We ran r2SCAN+rVV10 on KLi2Np3S8 (R3m) and found that its conduction-band effective mass is 3.40 m₀.
When Rb2GeO3 (P2_1/c, no. 14) is calculated with r2SCAN + SOC, the valence-band spin splitting is 0.00 meV, the valence-band spin-splitting constant is 0.00 eV Å, the conduction-electron spin splitting is 0.00 meV and the spin-splitting strength α in the conduction band is 0.00 eV Å.
When PtAuZn2 (Pmmm) is calculated with r2SCAN, the density of states at the Fermi energy including spin-orbit interaction is 0.25 per eV per atom.
When GdIrBN (P4/nmm) is calculated with r2SCAN, the magnetization M is 0.0 μB per atom.